Simulation summary

We ran r2SCAN on La1 O5 Si1 Sm1 (space group P2_1/c) and found that its formation energy is -3.59 eV/atom.
When perovskite GdMnO3 is calculated with r²SCAN+U, the formation energy is -2.98 eV/atom.